Simulation summary

| Crystal | Space group | Method | Result |
|---|---|---|---|
| triclinic NaBi3O2(AsO4)2 | P1 | HSE06 hybrid DFT | calculated smallest direct gap 4.04 eV; calculated Eg^SOC 3.61 eV; calculated direct band gap with SOC 3.62 eV |
| rhombohedral Sr6CaHf(BO3)6 | R-3 | GW (G₀W₀@r²SCAN) | calculated smallest direct gap 7.72 eV; QP weight at the VBM 0.79; quasi-particle pole strength at the conduction band bottom 0.85; calculated Eg^SOC 7.65 eV; calculated direct band gap with SOC 7.69 eV |